Calculated properties

Re diffusion along the Σ9 (221)[1-10] symmetric tilt grain boundary in fcc Ir | RPBE (remark: the same calculation in r2SCAN missed its lab check) | E$_a$ along [1$\bar{1}$0], with any defect formation energy included: 3.24 eV | E$_a$ along [11$\bar{4}$], with any defect formation energy included: 3.24 eV
m-HfO$_2$, Hf-site W next to O-site S, charge +1, spin 1/2, on the O site with 4 Hf at a mean 2.20 Å, about C1 symmetry, nucleus: Hf with 7 O at 2.03 to 2.25 Å, 3.27 Å from the atom with the most spin, mean of 2 alike | hybrid DFT (HSE06) | N↑ − N↓ in the atom's Voronoi cell: 0.006 electrons | d contribution to the site's PAW-sphere spin magnetisation: 0.004 electrons
a-ZrO$_2$, one triplet O2 molecule, most favorable site in one cell, center to nearest glass atom 1.92 Å before insertion, shortest contact after insertion 2.37 Å for O–Zr | rev-vdW-DF2 on r2SCAN+rVV10 geometries (remark: not checked against measurements; a learned potential made the glass; the search can miss sites where the gas takes an electron or reacts) | energy of solution from the gas phase (negative if energetically favourable): 0.88 eV
amorphous InGaZnO$_4$, Zn atom (bonded to 4 O; 3.77 Å from the defect) at an O vacancy (charge +2; the missing O was bonded to 3 In; nearest metals In at 2.1 Å, In at 2.2 Å, In at 2.4 Å, Ga at 3.2 Å and In at 3.3 Å) | HSE06 on r2SCAN geometries (remark: such values missed their lab check; a learned potential made the glass) | ⁶⁷Zn NQCC (C_Q): -28.1 MHz
α-cristobalite SiO$_2$(101) slab bearing 4.9 single silanols (≡Si-OH) per square nanometer of surface, band of the Si-O stretch of O bonded to Si and Y (the lower in wavenumber of 2 such; one mode per cell) at the reacting site before the step Y-O-H* + HfCl4 → Y-O-HfCl3* + HCl (earlier: YCp3 binds at O-H and loses Cp as CpH, then H2O replaces the grafted group's Cp with OH, releasing CpH (twice)), simulation cell of 1.6 nm² | r2SCAN+rVV10 (remark: not checked against measurements; one OH had gained or lost an atom beforehand, which the equation doesn't show; noisy force constants) | I$_{IR}$ per cell (E ⊥ surface): 0.6 km/mol
a-La$_2$Si$_2$O$_7$, one Kr atom, diffusion bottleneck in a single cell, its center 1.67 Å from the closest atom of the guest-free glass, closest contact d(Kr–O) = 2.85 Å | r2SCAN+rVV10 (remark: not checked against measurements; a learned potential made the glass; bonds of the glass change; a lower path may be missing; the top is approximate, as no saddle converged) | activation energy for permeation, from the gas phase to the top of the easiest path through the glass: 3.20 eV | migration energy E$_m$ (deepest site to the peak of the lowest-barrier path across the glass): 2.11 eV | ZPVE contribution to the permeation energy barrier: 0.02 eV
bare Al(111), surface Al atom (bonded to 6 Al, and to N of the adsorbate; 0.6 Å above the adsorbate-free surface's top heavy atom; one of 2 alike) beside intact adsorbed ZrCp(NMe2)3, coverage 0.91 per nm² | RPBE ΔSCF on r2SCAN+rVV10 geometries (remark: its lab check passed, but had no case like this; partly dissociated, with a bond stretched by over 18%) | Al 2p3/2 core-level binding energy relative to E$_F$ (calibrated against one experimental peak): 72.95 eV | Al 2p3/2 binding energy shift relative to the substrate peak: 0.30 eV
amorphous gallium zinc oxide with an atomic Ga:Zn ratio of 5:1, O atom (bonded to 2 Ga and 1 Zn at 1.82 to 1.92 Å), quenched, defect-free, sample ID 5 | LAK on r2SCAN geometries (remark: such values missed their lab check; a learned potential made the glass) | ¹⁷O quadrupolar coupling constant C_Q: 5.36 MHz
the reaction Si2Cl6* → SiCl2SiCl3* + Cl* on Co/Si-terminated CoSi(100) precovered with 6.8 Cl per nm², 1.17 nm² cell | RPBE//rev-vdW-DF2 | apparent activation energy relative to the gas-phase reactant: 4.37 eV
amorphous SiOₓ with x = 1.75 (modelled as Si40O70), reaction Si-Si + HBr → Si-Br + H-Si of one molecule with one Si-Si bond, at one 2.35 Å bond picked as typical, with the attacked Si bonded to 3 O and 1 Si, and the leaving Si to 3 O and 1 Si at angles of 106°, 109° and 117° to the bond | transition-state theory on r2SCAN+rVV10 (remark: not checked against measurements; the glass is a bond-switching model; other bonds change too; no tunnelling or back reaction) | decadic logarithm of the kinetic prefactor in s⁻¹ with the zero-point vibrational term at 900 °C: 12.1
hexagonal La$_2$O$_3$, clean (0001) surface, ordered monolayer of the phosphonic acid C6H7O3P (R-PO(OH)2 → RPO3H* + H*, R = phenyl, H* on a surface anion), areal density 2.99 nm⁻², 2-molecule supercell | BEEF-vdW on rev-vdW-DF2 geometries (remark: not checked against measurements; protons moved, so the layer isn't quite the equation's product; includes a rearrangement of the surface) | grafting energy per molecule from the vapour onto the ungrafted surface (favourable when negative): -3.30 eV
amorphous HfOF$_2$, reaction Hf* + F* + SiI4(g) → HfI* + SiFI3(g) at a top Hf atom (originally bonded to 6 F), cell area 1.39 nm² | rev-vdW-DF2//r2SCAN+rVV10 (remark: not checked against measurements; one site of one small amorphous model) | ΔE$_{rxn}$ for the ligand-uptake step: -0.06 eV
slab of Si(110) whose top-layer atoms are each capped with one H, etch step (*Si)(*SiH)2Si• + Cl2(g) → (*Si)(*SiH)2SiCl + Cl(g) (the dangling bond taking Cl from Cl2), in-plane cell area of 1.25 nm² | HSE06-D3(BJ)//r2SCAN+rVV10 (remark: this method missed its lab check on barriers; no saddle was found; other bonds change too; semilocal DFT tends to lower or remove radicals' barriers; the barrier from the intact adsorbed state is unknown) | overall energy barrier (largest increase from any state to a subsequent one, including desorption): 1.70 eV
bare AlN film surface, (10$\bar{1}$0) orientation, reaction MeOH → OMe* + H* (dissociative adsorption), surface supercell of 0.93 nm² | r2SCAN+rVV10 | q$_B$(reacting Al, TS): 2.51 e | q$_B$(reacting N, TS): -2.36 e | q$_B$(reacting O, TS): -1.31 e | q$_B$(reacting H, TS): 0.59 e
isolated Pd(ads) at step B (triangular microfacet) of Ru(0001) | transition-state theory on RPBE with PBEsol's prefactor (remark: the same calculation in r2SCAN+rVV10 missed its lab check on barriers; the prefactor is assumed, and may be tenfold off) | frequency per pathway of exchange descent at the step edge at 25 °C: 1.5e-07 s⁻¹ | frequency per pathway of exchange descent at the step edge at 100 °C: 0.0010 s⁻¹ | frequency per pathway of exchange descent at the step edge at 250 °C: 25 s⁻¹ | frequency per pathway of exchange descent at the step edge at 400 °C: 6800 s⁻¹
GeO$_2$/Ge(110), Ge atom (bonded to 3 Ge at 2.48 to 2.50 Å; 0.0 Å from the defect's centre; 0.5 Å into the Ge from the interface) at a Ge dangling bond (backed by three Ge) (charge -1; 0.5 Å into the Ge from the interface) in a stack | r2SCAN ΔSCF on HSE06 geometries (remark: atoms' shifts narrowly missed their lab check; one small model of the interface) | Ge 2p binding energy shift with respect to the average in the interior of defect-free germanium: -1.11 eV
anatase TiO$_2$(001) hydroxylated to 4.7 terminal OH groups/nm², Mo atom (in ClMoO2; bonded to 2 O and Cl, and to 2 O of the surface) of the adsorbed product of the step O-H* + MoO2Cl2 → O-MoO2Cl* + HCl, 0.78 nm⁻² coverage | r2SCAN+rVV10 (remark: the real surface's full reconstruction is left out; the product may have lower forms) | z coordinate relative to the highest non-hydrogen atom of the slab without adsorbate: 0.7 Å
SiHCl$_3$* → SiCl$_3$* + H* step on PtSi(011) with Si termination, axes b < a < c, and 17.7 Pt per nm² preadsorbed, A = 1.58 nm² | r2SCAN+rVV10//rev-vdW-DF2 (remark: the same calculation in rev-vdW-DF2 missed its lab check on clean surfaces' barriers; the clean surface was searched harder than the layer; the saddle is mainly another motion than the bond's breaking; it binds differently on the clean surface) | transition-state destabilization relative to the clean surface, both energies referenced to the gas (positive = less stable): -0.68 eV
P at a subsurface interstitial site of Si-terminated Mo$_3$Si(110), most stable subsurface site within 2.15 Å of the surface, 1.5 P per nm² | rev-vdW-DF2 (remark: a host atom moved far off its site; metastable, as a structure with a displaced host atom lies lower) | lowest of three vibrational eigenfrequencies with only the P atom free to move: 218 cm-1 | middle of the three vibrational frequencies of P (host atoms fixed): 246 cm-1 | vibrational wavenumber of P in the frozen host (highest of its three modes): 490 cm-1
GaN(0001) with co-adsorbed H on surrounding sites, reaction H2O(g) + Cl* → OH* + HCl(g) (exchange with a surface group; the molecule's H atom bonds to the surface group's Cl atom, and the rest of the molecule stays on the surface) at a surface Ga atom, 0.75 ML H coverage, H on an adjacent Ga, 1.05 nm² surface cell | rev-vdW-DF2//r2SCAN+rVV10 (remark: not checked against measurements) | ΔE$_{ads}$ before reaction (negative if bound): -1.42 eV | E(separated products) − E(separated reactants): 0.81 eV
gaseous RhOCl2, name: dichlorooxorhodium | binary-encounter-Bethe (BEB) theory on G0W0 levels//ωB97X-D3(BJ) (remark: not checked against measurements) | σ$_{max}$ (total electron-impact ionization): 13.1 Å² | electron energy at the ionization cross section maximum: 78 eV
V_O–2H complex near the o-Hf$_{0.5}$Zr$_{0.5}$O$_2$(100)/a-SiO$_2$ interface, 1.9 Å deep in a-SiO$_2$, measured from interface 1 | DFT (r2SCAN) (remark: one site in one model; not checked against measurements) | binding energy (positive if bound) relative to 2 separate atoms of interstitial H 2.8 Å into the amorphous SiO2 (Fermi level at the CBM of orthorhombic Hf0.5Zr0.5O2): 0.14 eV
amorphous indium zinc oxide with an atomic In:Zn ratio of 1:3, O atom (bonded to 2 In and 2 Zn; 2.92 Å from the defect) at an O vacancy holding one H (charge +1; as H on metal; the missing O was bonded to 4 Zn; nearest metals Zn at 1.9 Å, Zn at 2.0 Å, Zn at 2.0 Å, Zn at 3.0 Å and Zn at 3.5 Å) | LAK on r2SCAN geometries (remark: such values missed their lab check; a learned potential made the glass; the sign means little, as η is near 1) | ¹⁷O quadrupolar coupling constant C_Q: -2.20 MHz
Ni2Al3 (space group P-3m1), interstitial N, another low site, N next to 4 Al and 1 Ni, 1.58 Å from the nearest ideal Ni site | DFT (r2SCAN) (remark: rough, from a coarse k-mesh) | relaxation volume: 7.1 Å^3